(11$\bar{2}$0)-oriented Cd$_{2}$Na$_{6}$O$_{8}$ surface [P3m1] by r2SCAN+rVV10 => surface energy per unit area 0.88 J m⁻²
(1 1 0)-oriented Ge$_{3}$MoO$_{8}$ surface [C2/m] by r²SCAN => surface energy per unit area 1.07 J m⁻²
(2 0 $\bar{1}$)-oriented Fe$_{6}$La$_{4}$O$_{15}$ surface [Cm] by r²SCAN (remark: may be polar) => surface energy per unit area 1.05 J m⁻²
(0 1 0)-oriented Fe$_{2}$S$_{8}$SiZn$_{3}$ surface [Pc] by r²SCAN => surface energy per unit area 0.30 J m⁻²
(0 1 0)-oriented NbRhTa$_{14}$ surface [Cmmm] by r²SCAN => surface energy per unit area 2.58 J m⁻²
(1 0 $\bar{1}$)-oriented AlNaTe$_{2}$ surface [C2] by r²SCAN => surface energy per unit area 0.09 J m⁻²
(3 1 2)-oriented BW$_{2}$ surface [I4/mcm] by PBEsol => surface energy per unit area 3.67 J m⁻²
TiMnH [Pmma], (011) surface by r²SCAN => surface energy per unit area 2.20 J m⁻²
K3TiMn2As3S [Cm], (001) surface by r2SCAN+rVV10 (remark: may be polar) => surface energy per unit area 0.31 J m⁻²
orthorhombic MnCoSi [Pnma], (112) surface by r²SCAN => surface energy per unit area 2.07 J m⁻²
(1 1 0)-oriented Al$_{6}$CuOs$_{3}$ surface [P4/mmm] by r²SCAN => surface energy per unit area 2.02 J m⁻²
(1 0 5)-oriented CrNiSi$_{4}$Sm$_{2}$ surface [Pmmn] by r²SCAN => surface energy per unit area 1.43 J m⁻²